{"formula": "alpha-alumina", "sg": "R-3c", "case": "substitutional gallium on the aluminum site adjacent to substitutional magnesium on the aluminum site, charge 0, spin 1/2, about C1 symmetry, nucleus: O with 2 Al at 1.84 to 1.95 Å and 1 Mg at 2.02 Å, with the most spin", "xc": "HSE06 hybrid DFT", "Fermi contact hyperfine coupling a_iso of ¹⁷O [MHz]": -43.9, "axial component of the ¹⁷O hyperfine tensor, (A∥ − A_iso)/2 [MHz]": -111, "CQ(¹⁷O) [MHz]": -13.1, "EFG asymmetry parameter η": 0.08, "Voronoi spin population of the atom [electrons]": 0.711, "net s-electron spin within the atom's projector augmented-wave sphere [electrons]": 0.011}
{"formula": "HZO", "sg": "Pc", "case": "substitutional platinum on the hafnium site, polar orthorhombic phase, Hf and Zr in alternate (001) planes, charge -1, spin 1/2, about C1 symmetry, nucleus: O with 1 Pt at 2.07 Å, 1 Hf at 2.17 Å and 2 Zr at 2.18 to 2.27 Å, 2.07 Å from the atom with the most spin", "xc": "r²SCAN on HSE06 geometries", "remark": "in a test radical the isotropic part was over 25% off the all-electron value", "Fermi contact hyperfine coupling a_iso of ¹⁷O [MHz]": -11.8, "axial component of the ¹⁷O hyperfine tensor, (A∥ − A_iso)/2 [MHz]": -3.02}